Computed values

CdAlGaS4 (C2); WC (remark: doubtful: it includes the strain energy of another functional's geometry); formation energy referenced to the I-4 phases of CdGa2S4 and CdAl2S4: 0.543 meV/atom